Calculations on the (121) facet of Cr4AlB4 [Immm] (ISPIN = 1) with DFT (PBEsol) yield an E_surf of 3.21 J m⁻².

Calculations on LiY2MgSn2Bi2 [P-4m2] with r2SCAN meta-GGA yield a shear modulus of 38 GPa and an E of 92 GPa.

Calculations on Pd19Pt2Au6O30 [Cmmm] with r2SCAN, with independent particles yield a thin-film extinction coefficient (k) at λ = 193 nm of 1.55 and a film refractive index at 193 nm of 1.99.

Calculations on BSb3N [P321] with r2SCAN meta-GGA yield an E_f of -0.53 eV/atom.

With r2SCAN meta-GGA, we obtain for Ga2Al4S9 [Cmc21] an E_f of -1.08 eV/atom.

With HSE06 hybrid DFT, we obtain for Tl3TaTe4 [I-43m] a computed minimum vertical gap between the valence and conduction bands of 2.00 eV and a computed band-gap energy (incl. SOC) of 1.62 eV.

Calculations on layered perovskite La2Ag2Ti3O10 with r2SCAN meta-GGA yield an E_f of -2.93 eV/atom.

Calculations on Y3SbTe6 [C2/m] with r2SCAN meta-GGA yield an optical permittivity ε_opt of 10.09.

Calculations on CoNiB [Fmmm] with r2SCAN meta-GGA yield a density of 8.28 g/cm^3, a decomposition energy (negative if stable) of 20 meV atom⁻¹, an atomization energy per atom of 5.41 eV/atom and a Fermi-level density of states of 0.54 per eV per atom.

With r2SCAN meta-GGA, we obtain for Na5C4S2 [Immm] a computed band gap of 0.00 eV.

Calculations on NiSc2RuTe2 [I-42d] with Meep, on r2SCAN with the gap of HSE06 yield a wire grid polarizer contrast ratio at 365 nm of 42.8 dB and an optical transmission through the wire-grid polarizer (WGP) at 365 nm of 61 %.

Calculations on K4In4Ge19 [P-43n] with r2SCAN meta-GGA yield a density of 4.95 g/cm^3, a decomposition energy (negative if stable) of 53 meV atom⁻¹ and an atomization energy per atom of 3.32 eV/atom.

With r2SCAN meta-GGA, we obtain for RbBiNb4O12 [R3] a net spin moment of 0.00 μ_B/atom.

With DFT (PBEsol), we obtain for Y2Si7O2 [R-3m] a shear modulus of 60 GPa and an E of 150 GPa.

Measurements on Ti4SiC3 (P63/mmc) find a density of 4.59 g/cm³ (theoretical density from lattice parameters). With r2SCAN meta-GGA, we obtain for Ti4SiC3 [R-3m] a density of 4.60 g/cm^3, a decomposition energy (negative if stable) of -1 meV atom⁻¹, an atomization energy per atom of 6.72 eV/atom and a Fermi-level density of states of 0.28 per eV per atom.

Calculations on La3Co2Ge2H3O [Imm2] with r2SCAN meta-GGA yield a net spin moment of 0.00 μ_B/atom.

With r2SCAN meta-GGA, we obtain for YSc2Ti3B12 [P6/mmm] (spin-orbit: if heavy) a minimum over directions of the phonon-limited resistivity ρ at 300 K (r2SCAN, with SOC correction if any) of 7.45 uOhm cm, a r2SCAN electrical resistivity anisotropy ratio (max/min, including any SOC correction) of 1.39, a ρph(77 K) from Ziman's resistivity formula of 0.27 uOhm cm, a d ln ρe-ph/dT at T = 300 K (r2SCAN, SOC-corrected where applicable) of 0.542 % per K, a τ_Drude (300 K, r2SCAN, SOC-corrected where applicable) of 22.5 fs and a r2SCAN plasma energy including any spin-orbit correction of 5.14 eV.

Calculations on ZrGeO4 (zirconium germanate) [I41/amd] (wavelength: 193, thickness: 1200, diameter: 40, bias: 3, gap: HSE06, bands: semilocal) with a photodiode's simulation (drift-diffusion, with HSE06's gap and AMSET on r2SCAN's bands) yield a photodiode f_3dB of 2.70 GHz, a quantum efficiency at a wavelength of 193 nm of 1 %, a bandwidth × quantum efficiency of 0.01 GHz and a J_sat of 1397.6 A/cm².

Calculations on TiV4C [I4/mmm] with DFT (PBEsol) yield a shear modulus of 53 GPa and an E of 146 GPa.

With r2SCANh, we obtain for Cs2HfGe3O9 [P212121] a net spin moment of 0.00 μ_B/atom.

Calculations on ThVN3 [C2/c] with HSE06 hybrid DFT yield a computed band gap of 2.82 eV.

With r2SCAN meta-GGA, we obtain for Re4Co3Ru [P-6m2] an E_f of 0.11 eV/atom.

Calculations on MgTe5 [C2] with r2SCAN+rVV10 yield a volume per atom of 32.5 Å3/atom.

With r2SCAN+rVV10, we obtain for Al2CO (aluminum monoxycarbide) [I-42d] a volume per atom of 11.1 Å3/atom.